First-principles data

InB₄N₄P (No. 160), As_P, As doping level: 25%
functional: MGGAC
density of states within about 0.4 eV of the Fermi level: 0.125 states/eV per atom

SnGe13 (P1), neutral Ge vacancy (site 2 of 13), 28-atom cell
functional: r²SCAN+rVV10
density of states within about 0.4 eV of the Fermi level: 0.186 states/eV per atom

La₂Ir₂Ni (No. 12), neutral Vac_Ir, supercell of 30 atoms
functional: HSE06 hybrid DFT
density of states within about 0.4 eV of the Fermi level: 0.449 states/eV per atom

Sr₂Cu₄GeP₃ (No. 115), As_P (4-fold site), substitution level 1/12
functional: DFT-LDA
density of states within about 0.4 eV of the Fermi level: 0.299 states/eV per atom

Fe₂Pd₈Pt (No. 12)
functional: DFT (PBEsol)
density of states within about 0.4 eV of the Fermi level: 0.999 states/eV per atom
spin polarisation near the Fermi level: -26.09 %
largest spin moment on one atom: 3.200 μB

Zr₆CoIn₂ (No. 189), Ta_Zr (13-fold site), substitution level 1/18
functional: DFT (PBEsol)
density of states within about 0.4 eV of the Fermi level: 1.091 states/eV per atom

Ba₂CuO₃ (No. 71), N_O (next to 2 Cu), substitution level 1/15
functional: r2SCAN meta-GGA
density of states within about 0.4 eV of the Fermi level: 0.147 states/eV per atom

Zr3TiCu2Au6 (I4mm)
functional: r2SCAN meta-GGA
density of states within about 0.4 eV of the Fermi level: 0.415 states/eV per atom
spin polarisation near the Fermi level: 22.81 %
largest spin moment on one atom: 0.841 μB
energy of mixing from Zr2CuAu3 and Ti2CuAu3 in the P4mm structure: -3.508 meV/atom

HfPtPd2Te8 (P3m1), neutral Te vacancy (site 7 of 8), 36-atom cell
functional: r²SCAN+SOC
density of states within about 0.4 eV of the Fermi level: 0.443 states/eV per atom

La3IrIn3Sn2 (P-62m), Y substituting for La, 11.1% Y
functional: HSE06 hybrid DFT
density of states within about 0.4 eV of the Fermi level: 0.257 states/eV per atom

MnCoPd2Ni8 (I4mm)
functional: DFT-LDA
density of states within about 0.4 eV of the Fermi level: 1.544 states/eV per atom
spin polarisation near the Fermi level: -38.87 %
largest spin moment on one atom: 3.158 μB

VPd₂Zn (No. 123)
functional: r2SCAN meta-GGA
density of states within about 0.4 eV of the Fermi level: 0.648 states/eV per atom

Hf₄CoZn (No. 123)
functional: r2SCAN meta-GGA
density of states within about 0.4 eV of the Fermi level: 0.627 states/eV per atom
spin polarisation near the Fermi level: -4.46 %
shear modulus (Hill average): 66.01 GPa
Young's modulus (Hill average): 168.2 GPa
elastic constant C11: 223.4 GPa
elastic constant C12: 59.43 GPa

Sr₂MoAlO₆ (No. 225), Ta_Mo, substitution level 1/4
functional: DFT-LDA
density of states within about 0.4 eV of the Fermi level: 0.405 states/eV per atom
spin polarisation near the Fermi level: 7.08 %
net spin moment of the cell: 0.617 μB
largest spin moment on one atom: 0.152 μB

Ti2NbSi2 (P4/mbm)
functional: revTPSS
density of states within about 0.4 eV of the Fermi level: 0.507 states/eV per atom

Ba₈SrPt₄ (No. 2), neutral Baᵢ, supercell of 26 atoms
functional: DFT (PBEsol)
density of states within about 0.4 eV of the Fermi level: 0.741 states/eV per atom

Pd5Cu4 (I4/mmm), neutral O interstitial, 27-atom cell
functional: r2SCAN meta-GGA
density of states within about 0.4 eV of the Fermi level: 0.872 states/eV per atom

Ba5RhAu2 (Pbam)
functional: HSE06 hybrid DFT
density of states within about 0.4 eV of the Fermi level: 0.575 states/eV per atom

GeSbTe₃, S_Te (next to 1 Ge and 2 Sb) in a sheet, S doping level: 4.17%
functional: HSE06 hybrid DFT
density of states within about 0.4 eV of the Fermi level: 0.416 states/eV per atom

Ba₄Sb₃ (No. 220)
functional: rSCAN
density of states within about 0.4 eV of the Fermi level: 0.949 states/eV per atom

Sc₂MnMoO₆ (No. 146)
functional: DFT-LDA
remark: doubtful
density of states within about 0.4 eV of the Fermi level: 0.404 states/eV per atom
spin polarisation near the Fermi level: -66.27 %
largest spin moment on one atom: 3.961 μB

Ni₃Cu₃Sn₂ (No. 47), neutral Sn_Ni (next to 4 Cu, 4 Ni and 4 Sn), supercell of 32 atoms
functional: r²SCAN+rVV10
density of states within about 0.4 eV of the Fermi level: 0.433 states/eV per atom

Ag₄Al₃ (No. 107)
functional: r²SCAN+SOC
density of states within about 0.4 eV of the Fermi level: 0.319 states/eV per atom

CoPd₂Ni₉ (No. 123)
functional: DFT (PBEsol)
density of states within about 0.4 eV of the Fermi level: 1.423 states/eV per atom
spin polarisation near the Fermi level: -63.56 %
largest spin moment on one atom: 1.831 μB

Li₂MnZrSe₄ (No. 10)
functional: r2SCAN meta-GGA
remark: not the ground state
density of states within about 0.4 eV of the Fermi level: 0.101 states/eV per atom
spin polarisation near the Fermi level: 58.49 %
largest spin moment on one atom: 4.511 μB

ZrP (R3m), neutral P vacancy (site 1 of 2), 28-atom cell
functional: HSE12s
density of states within about 0.4 eV of the Fermi level: 0.320 states/eV per atom

iron monosilicide (FeSi) (No. 221), Sn_Si, substitution level 1/16
functional: r²SCAN+rVV10
density of states within about 0.4 eV of the Fermi level: 0.512 states/eV per atom

YRh₂Ga₂ (No. 67), Al_Ga (4-fold site), substitution level 1/12
functional: r2SCAN meta-GGA
density of states within about 0.4 eV of the Fermi level: 0.475 states/eV per atom

Sc₇BiTe₂Se₂ (No. 1), middle dopant pair
functional: DFT (PBEsol)
density of states within about 0.4 eV of the Fermi level: 0.912 states/eV per atom

Nb₄Cr₄CN₃ (No. 38), Cl_N (site 2 of 2), substitution level 1/6
functional: OFR2
density of states within about 0.4 eV of the Fermi level: 0.434 states/eV per atom

NiAg₈In₅ (No. 6), neutral Ni_Ag (site 7 of 8), supercell of 28 atoms
functional: r²SCAN+rVV10
density of states within about 0.4 eV of the Fermi level: 0.365 states/eV per atom

Cu₂SiSe₃ (No. 44), neutral Arᵢ, supercell of 30 atoms
functional: MS0
density of states within about 0.4 eV of the Fermi level: 0.089 states/eV per atom